Simulation summary

The etch step *TiCl2 + *O + HF(g) + H2O(g) → *TiCl2-F + *O-H + H2O(g) (HF splitting its H-F bond over TiCl2 and O, with H2O as the proton's relay) on chlorinated rutile TiO2(110) (2.6 terminal Cl/nm², 2.6 bridging Cl/nm²) (at a site where one Ti atom starts bonded to O at 1.83, O at 1.84, O at 1.96, O at 2.01, Cl at 2.47, Cl at 2.50 Å, 1.15 nm² cell) was studied in r²SCAN+rVV10 (remark: includes the strain of a crowded layer; sensitive to the slab's thickness; the saddle covers only a later part of the step), where its Ti-F distance at the transition state (a bond that the reaction forms) equals 2.04 Å, its O-H distance at the transition state (a bond that the reaction forms, shorter of two) equals 0.98 Å, its O-H distance at the transition state (a bond that the reaction forms, longer of two) equals 1.43 Å, its F-H distance at the transition state (a bond that the reaction breaks) equals 1.98 Å, its O-H distance at the transition state (a bond that the reaction breaks) equals 1.10 Å and its lower bound on the transition state's imaginary frequency equals 154 cm-1.